Computed values

Vanadium at an interstitial site in Ge (at the measured lattice, charge +1, spin 2, about Td symmetry, nucleus: Ge with 4 Ge at 2.45 Å, 6.33 Å from the atom with the most spin, mean of 24 alike) was studied in hybrid DFT (HSE06) (remark: a mean over unlike nuclei or directions; the isotropic part lacks core polarization), where its isotropic ⁷³Ge hyperfine coupling a equals -0.43 MHz and its axial ⁷³Ge hyperfine coupling b (A∥ = a + 2b) equals -0.04 MHz.

Cr on Ge's site in rutile GeO2 [P42/mnm] (charge -1, spin 3/2, about D2h symmetry, nucleus: Ge with 6 O at 1.84 to 1.92 Å, 3.43 Å from the atom with the most spin, mean of 4 alike) was studied in PBEsol on HSE06 geometries (remark: the isotropic part lacks core polarization), where its isotropic ⁷³Ge hyperfine coupling a equals -2.23 MHz and its axial ⁷³Ge hyperfine coupling b (A∥ = a + 2b) equals -0.10 MHz.

Within hybrid DFT (HSE06), the (Sn_{Ge} + V_{Si}) complex in zinc-blende Si0.5Ge0.5 [F-43m] (an ordered alloy, charge -1, spin 1/2, about Cs symmetry, nucleus: Ge with 3 Si at 2.39 to 2.45 Å and 1 Sn at 3.02 Å, with the most spin, mean of 2 alike) (remark: sensitive to the k-mesh; the isotropic part lacks core polarization) is found to have an isotropic ⁷³Ge hyperfine coupling a of -90.3 MHz and an axial ⁷³Ge hyperfine coupling b (A∥ = a + 2b) of -9.73 MHz.